Y₄TeS₃ [P6₃/mmc]
functional: HSE06 hybrid DFT
calculated fundamental gap including spin–orbit effects: 0.00 eV

RbNpGeO5 [C2/c]
functional: r2SCAN meta-GGA
average electron effective mass: 6.60 m_e

SrPd₂Si₂ [I4/mmm]
functional: r2SCAN meta-GGA
bulk modulus: 100 GPa

SrLaNi₂Sb₂ [P-3m1]
functional: r2SCAN meta-GGA
formation energy: -0.86 eV/atom

YHAt2 [P63/mmc]
functional: HSE06 hybrid DFT
calculated Eg (direct): 3.45 eV
calculated fundamental gap including spin–orbit effects: 2.37 eV
calculated minimum vertical band gap in the presence of SOC: 2.64 eV

Mg₄Ag₃Ga₅ [P-1]
functional: r2SCAN meta-GGA
crystal density: 5.73 g cm⁻³

RbY₂CuS₄ [Cmcm]
functional: HSE06 hybrid DFT
calculated Eg (direct): 2.12 eV
calculated fundamental gap including spin–orbit effects: 1.97 eV

Ca₈Bi₅Sb [I-4]
functional: r2SCAN+rVV10
worst-axis ρ0λ: 40.5 ×10⁻¹⁶ Ω m²

Sc₂Cu₃Ga₄ [Cmce]
functional: r2SCAN meta-GGA
worst-axis ρ0λ: 19.3 ×10⁻¹⁶ Ω m²

Pt3AuSn6 [R-3m]
functional: r2SCAN meta-GGA
small-sphere absorption in water over the 400–700 nm range: 13 μm²/μm³
small-sphere absorption in water over the 700–1350 nm range: 4.0 μm²/μm³

Bi₂MgO₄ [C2/m]
functional: r2SCAN shifted to the HSE06 gap
refractive index extrapolated to infinite wavelength: 2.21
high-frequency dielectric constant: 4.88
refractive index at 589 nm: 2.29
birefringence in the long-wavelength limit: 0.124
optical anisotropy Δn (589 nm): 0.132
Abbe value: 20

LiSrScBr₆ [P-31c]
functional: r2SCAN+rVV10
average electron effective mass: 14.00 m_e